Calculated properties

Compound  Symmetry  Case  Method  E_vac − EF [eV]
Pd2Ag7  P-31m, No. 162  (10-10) face, 8.5 Å thick film  r2SCAN  4.13
CaPt3P  I4mm, No. 107  (100) face, 6.0 Å thick film  r2SCAN  4.11